First-principles data

According to DFT (PBEsol), Sr2ZnNAs in P21/m, monoclinic has a softest optical mode frequency at q = 0 (negative if unstable) of 65.05 cm-1.
According to DFT (PBEsol), Cd5HgTe6 in C2 has a softest optical mode frequency at q = 0 (negative if unstable) of 27.38 cm-1.
According to rVV10, the zirconium tin sulfide ZrSnS4 in Pmc21, orthorhombic has a softest optical mode frequency at q = 0 (negative if unstable) of 22.56 cm-1.
According to MACE-MPA-0 (machine-learned potential), PdPt3Ge2 in Pmc21 (remark: doubtful: it relaxed to a cell whose proportions differ from the given one's by over 8%) has a softest optical mode frequency at q = 0 (negative if unstable) of 40.45 cm-1.
According to PET-OMAD-S+D3(BJ) (machine-learned potential), Sr3AsSb in Pmmn, orthorhombic has a softest optical mode frequency at q = 0 (negative if unstable) of 20.26 cm-1.
According to MACE-MPA-0 (machine-learned potential), Ta2Pd intermetallic in Fmmm, orthorhombic has a softest optical mode frequency at q = 0 (negative if unstable) of 70.97 cm-1.
At the SevenNet-0 (machine-learned potential) level, Ni2CuIn2 intermetallic in P3m1, trigonal shows a softest optical mode frequency at q = 0 (negative if unstable) of 71.63 cm-1.
According to r2SCAN meta-GGA, Sc3CoZn2 intermetallic in P4/mmm, tetragonal has a softest optical mode frequency at q = 0 (negative if unstable) of 105.0 cm-1.